First-principles data

Calculations on Mg3ZnO4 in Pm-3m with DFT (PBEsol) (remark: without LO-TO splitting) yield a top optical phonon of 517 cm⁻¹.

Calculations on cubic lanthanum aluminate with PET-MAD-S 1.6 (machine-learned potential) (remark: without LO-TO splitting) yield a top optical phonon of 653 cm⁻¹.

With MACE-MPA-0 (machine-learned potential), we obtain for TiSi (titanium monosilicide) in Cmmm, orthorhombic (-1% uniaxial deformation along [010]) (remark: without LO-TO splitting) a top optical phonon of 373 cm⁻¹.

Calculations on ordered GeS0.2Se0.8 in R-3m, rhombohedral with PET-OMat-S (machine-learned potential) (remark: without LO-TO splitting) yield a top optical phonon of 222 cm⁻¹.